1. La2ZrO2 [#139]: GGA-PBEsol formation energy -1.8 eV/atom
2. PbZrN2 [#166]: vdW-DF3-opt2 formation energy -0.8 eV/atom
3. C6H4BrNO [#4]: GAM (remark: doubtful: it includes the strain energy of another functional's geometry) formation energy 0.0 eV/atom
4. CoNiAg2 [#187]: TM (remark: doubtful: it includes the strain energy of another functional's geometry) formation energy 0.4 eV/atom
5. C10H12As2O8S2 [#2]: r2SCAN+D3(BJ) formation energy -0.4 eV/atom
6. PdPtAgZn [#139]: AM05 formation energy -0.3 eV/atom
7. Mg2YTaO6 [#146]: MACE-MPA-0 (machine-learned potential) formation energy -3.1 eV/atom
8. Ir2HgGa [Fm-3m]: vdW-DF-cx formation energy 0.1 eV/atom
9. ordered GeS0.75Te0.25 [#15]: GGA-PBEsol formation energy -0.2 eV/atom
10. PbZnTe2 [#123]: r²SCAN formation energy -0.2 eV/atom
11. Co5CuGa4 [P4/mmm]: PET-OMat-S (machine-learned potential) formation energy -0.2 eV/atom
12. Ta5Rh4Co [#123]: rMS-RPBEl (remark: doubtful: it includes the strain energy of another functional's geometry) formation energy -0.4 eV/atom
13. V3Ag [#221]: PET-OMat-S (machine-learned potential) formation energy 0.4 eV/atom
14. AuInGeS4 [#82]: MACE-MPA-0+D3(BJ) (machine-learned potential) formation energy -0.4 eV/atom
15. Cd2HgS3 [Imm2]: MACE-MPA-0 (machine-learned potential) formation energy -0.5 eV/atom
16. ScMnNi4 [#216]: GGA-PBEsol formation energy -0.3 eV/atom
17. Sr2P2O5 [#71]: PBEsol+D3 (remark: doubtful: it includes the strain energy of another functional's geometry) formation energy -2.0 eV/atom
18. NbRhAl5 [#123]: SOGGA formation energy -0.5 eV/atom
19. Pb3Mg2S5 [I4/mmm]: r2SCAN+rVV10 (remark: doubtful: it includes the strain energy of another functional's geometry) formation energy -1.0 eV/atom
20. UPt2 [#63]: rVV10 (remark: doubtful: it includes the strain energy of another functional's geometry) formation energy -0.7 eV/atom
21. ZrPt7 [#225]: r²SCAN formation energy -0.5 eV/atom
22. Cu4Cd3GeBi4 [#215]: HSE (remark: doubtful: it includes the strain energy of another functional's geometry) formation energy 0.1 eV/atom
23. YMnC [#131]: r²SCAN (remark: not the ground state) formation energy -0.4 eV/atom
24. TiSn3TeS7 [Pm]: r2SCAN+D3(BJ) formation energy -0.7 eV/atom